DFT results

| formula | space group | functional | result |
|---|---|---|---|
| NiAg5 | Cmmm | PBEsol+DMFT | largest long-lived d-shell local moment in the paramagnetic state 0.446 μB; max. instantaneous d moment 0.992 μB; mass enhancement m*/m 2.006 |
| trigonal VRu2MoN4 | P3m1, #156 | PBEsol+DMFT | largest long-lived d-shell local moment in the paramagnetic state 0.237 μB; max. instantaneous d moment 1.653 μB; mass enhancement m*/m 1.198 |
| orthorhombic Fe3CoPt2Ni2 | Pmmm, #47 | PBEsol+DMFT | largest long-lived d-shell local moment in the paramagnetic state 2.424 μB; max. instantaneous d moment 2.703 μB |
| Y8Fe | P-62m | PBEsol+DMFT | largest long-lived d-shell local moment in the paramagnetic state 0.767 μB; max. instantaneous d moment 1.886 μB; mass enhancement m*/m 1.250 |